DFT results

PET-MAD-S 1.6+D3(BJ) (machine-learned potential) gives titanium orthosilicate (TiSiO<sub>4</sub>) (C2/m) (+3% uniaxial deformation along [010]) an E<sub>strain</sub> of 8.794 meV per atom and a uniaxial stress σ (positive in tension) of 9.374 GPa.